Calculated properties

Ga2AlB3N6 (Amm2), at 1.5 GPa; PBE+D3(BJ); d_max from Al to its first coordination shell 1.717 Å; ΔV/V0 -4.347 %
Ru5CuAl6 (Cmmm), -1.2% uniaxial strain along [001]; PBEsol; d_max from Al to its first coordination shell 3.123 Å; strain averaged over the two transverse directions 0.357 %
PtCu2Al3 (Fmm2), at 4.5 GPa; r²SCAN; d_max from Al to its first coordination shell 3.240 Å; ΔV/V0 -2.977 %
InAl5 (C2/m), +1.5% uniaxial strain along [001]; PBE; d_max from Al to its first coordination shell 3.181 Å; strain averaged over the two transverse directions -0.587 %
SnAl2 (Immm), -1.6% biaxial strain in the (010) plane; PBE; d_max from Al to its first coordination shell 3.170 Å; relative change in the (010) interplanar spacing 1.203 %
AlB3N4 (Imm2), at 1.5 GPa; PBE+D3(BJ); d_max from Al to its first coordination shell 1.697 Å; ΔV/V0 -4.178 %
Ti3Ni3Al2 (Pm), -1% biaxial strain in the (001) plane; PBEsol; d_max from Al to its first coordination shell 3.113 Å; relative change in the (001) interplanar spacing 1.238 %
Ga2Al2As3Bi (Pm), -1% uniaxial strain along [100]; PBE; d_max from Al to its first coordination shell 2.690 Å
Hf2CuAl3 (Cm), -3% biaxial strain in the (001) plane; PBEsol; d_max from Al to its first coordination shell 2.948 Å; relative change in the (001) interplanar spacing 2.418 %
NiCu3Al4 (Pmmm); PBEsol; d_max from Al to its first coordination shell 2.997 Å
Cu3Al5 (Pm), -1.2% biaxial strain in the (001) plane; PBE; d_max from Al to its first coordination shell 2.981 Å; relative change in the (001) interplanar spacing 1.254 %